Calculated properties

Sc5Sb4Se [I4/m] was studied in r²SCAN, where its rigidity modulus equals 45 GPa and its Young's modulus equals 112 GPa. vaterite-type TbBO3 [C2/c] was studied in r²SCAN, where its rigidity modulus equals 104 GPa and its Young's modulus equals 261 GPa.